Simulation summary

[DFT-PBEsol] InGa4N4Sb in Cm: volume = 14.6 A^3/atom
[HSE12+SOC] AgAuCu2In8 in I4/mmm: volume = 22.4 A^3/atom
[DFT-PBEsol] PtCo2Cu2Al5 in C2/m: volume = 13.4 A^3/atom
[DFT-PBEsol] NiAg2Cu4 in I4mm: volume = 12.7 A^3/atom